zircon-type ytterbium orthovanadate, (100) slab, film thickness 3.5 Å; HSE (remark: doubtful: this k-mesh is coarse for a metal); ionization energy: 8.13 eV
Ca$_{5}$PdAg$_{4}$ intermetallic [P4/mmm, tetragonal], (101) slab, film thickness 7.1 Å; HSE (remark: doubtful: it includes the strain energy of another functional's geometry); surface formation energy: 0.66 J/m²
PdAg5 [Cmmm], (100) surface, 6.1 Å film; PET-OMat-S (machine-learned potential); surface formation energy: 0.91 J/m²
magnesium cyanamide [P6$_{3}$/mmc, hexagonal]; r²SCAN; calculated E$_{g}$: 4.18 eV
antifluorite Li2S [Fm-3m]; GGA-PBEsol; calculated E$_{g}$: 3.20 eV
Cr$_{8}$Co intermetallic [I4/mmm, tetragonal], point defect N$_{i}^{0}$, 27-atom cell, Co-rich growth conditions; r²SCAN (remark: doubtful); ΔE$_{f}$: -0.35 eV
Ti$_{4}$Ta$_{2}$C$_{5}$ (titanium tantalum carbide) [C2/m, monoclinic], (110) slab, film thickness 13.3 Å; r²SCAN; mean nearest-neighbor separation: 2.064 Å; z$_{max}$ − z$_{min}$ of the slab's atomic positions: 12.31 Å; shortest interatomic distance: 1.977 Å
Ag2CuZn3 [Cmmm], (010) surface, 12.6 Å film; HSE12; electron work function: 4.58 eV
CaYPt$_{2}$ intermetallic [P4/mmm, tetragonal], (110) slab, film thickness 7.3 Å; vdW-DF-C09 (remark: doubtful); density of states within about 0.2 eV of the Fermi energy: 0.565 states/eV per atom
ordered In$_{0.75}$Ga$_{0.25}$P [I-42m, tetragonal], (100) slab, film thickness 8.7 Å; DFT-LDA (remark: doubtful: it includes the strain energy of another functional's geometry); surface formation energy: 1.12 J/m²
La$_{6}$IrO$_{12}$ (lanthanum iridium oxide) [R-3, rhombohedral]; r²SCAN; lattice constant a: 10.31 Å; c-axis lattice parameter: 9.925 Å
C3 Ge1 Si4 [Pm, monoclinic]; r²SCAN; lattice constant a: 6.635 Å; b: 3.225 Å; c-axis lattice parameter: 9.818 Å
FeCo$_{6}$Ni$_{2}$ intermetallic, (001)-oriented film, ca. 10 Å thick, in the ordered crystal's own setting, outermost Co sites occupied by Pd; GGA-PBEsol; total magnetic moment per atom: 1.25 μB/atom
Y$_{6}$Co$_{2}$Zn intermetallic [Immm, orthorhombic], point defect Hf$_{Y}$ (13-fold site), 1 of 24 replaced; r2SCAN+SOC; density of states within about 0.4 eV of the Fermi energy: 0.956 states/eV per atom
neodymium monotelluride, (001)-oriented film, around 10 Å in thickness; GGA-PBEsol; lattice constant a: 4.467 Å; mean nearest-neighbor separation: 3.097 Å; out-of-plane distance between the outermost atoms: 6.561 Å
Ba$_{2}$AuP (barium gold phosphide), (110)-oriented film, ca. 8 Å thick, in the ordered crystal's own setting, outermost P sites occupied by As; GGA-PBEsol; mean nearest-neighbor separation: 3.313 Å; separation between a replacement atom and the closest atom in the rest of the thin film: 3.332 Å
YFeF6 [Fm-3m], (001) surface, 12.3 Å film; r²SCAN; maximum site-projected spin moment: 4.198 μ_B
LaHfAu$_{2}$Ga$_{2}$ intermetallic [Amm2, orthorhombic]; HSE; density of states within about 0.4 eV of the Fermi energy: 0.522 states/eV per atom
NbSnPt$_{2}$S$_{8}$ (niobium tin platinum sulfide) [C2/m, monoclinic], point defect V$_{S}^{0}$ (site 3 of 4), 24-atom supercell; rVV10; density of states within about 0.4 eV of the Fermi energy: 0.355 states/eV per atom
In1 Sb5 Te9 [P1, triclinic], point defect Sb$_{i}^{0}$, 30-atom supercell; HSE06+D3(BJ); calculated HOMO-LUMO energy gap ΔE$_{HL}$: 0.000 eV
KMg$_{2}$Cd$_{2}$As$_{3}$ (potassium magnesium cadmium arsenide) [R-3m, rhombohedral], (11-20) slab, film thickness 8.8 Å; HSE; calculated E$_{g}$: 1.58 eV
Sc$_{3}$In$_{2}$Al$_{2}$N$_{7}$ (scandium indium aluminum nitride) [R-3m, rhombohedral]; MACE-MPA-0 (machine-learned potential); polycrystalline shear modulus in the Voigt-Reuss-Hill approximation: 124.8 GPa; VRH-averaged elastic modulus E: 310.7 GPa; second-order elastic constant C$_{11}$: 381.6 GPa; second-order elastic constant C$_{12}$: 135.0 GPa; second-order elastic constant C$_{13}$: 91.24 GPa; second-order elastic constant C$_{33}$: 424.9 GPa
As1 Ba1 H1 Mg1 [P4/nmm, tetragonal]; DFT-LDA; bulk modulus B$_{0}$: 42 GPa
LaBi$_{2}$Sb$_{2}$ (lanthanum bismuth antimonide) [Cmcm, orthorhombic], (100) slab, film thickness 9.0 Å; GGA-PBEsol; calculated E$_{g}$: 0.00 eV